Computed values

compound	symmetry	method	ΔEf [eV atom⁻¹]	lab value
BaCo2P2	I4/mmm	PBEsol	-0.92	-
rock-salt HgTe	Fm-3m	r²SCAN+rVV10	-0.07	HgTe (F-43m): formation enthalpy = -33.89 kJ/mol, or -0.1756 eV/atom
CuAuCl2	C2/c, #15	optB86b-vdW	-0.41	-
KPd3HgSe2	R-3m, #166	r2SCAN	-0.56	-
LiZnGa	Cmcm	r2SCAN	-0.17	-
Nb2O5	P41212, #92	r2SCAN	-2.88	Nb2O5 (phase not stated): formation enthalpy = -455.2 kcal/mol (298 K, combustion calorimetry)
KYS2	R-3m, #166	PBE	-1.92	-
Sr2As	R-3m, #166	r2SCAN	-1.05	-
RhPo2	Pa-3, #205	r2SCAN	-0.24	-
BaPt(CN)4	P4/mmm, #123	r²SCAN+rVV10	-0.25	-
LiPdH	P-6m2	PBEsol	-0.38	-
CaPt2ZnH	P4/mmm, #123	r2SCAN	-0.68	-
Zr2NbCN2	P3m1, #156	PBEsol	-1.45	-
HfZrF8	C2, #5	rev-vdW-DF2	-3.82	-
Hg3HfCl6	P-1, #2	rev-vdW-DF2	-1.26	-
Ba2PtBi2	Imm2, #44	r2SCAN	-0.91	-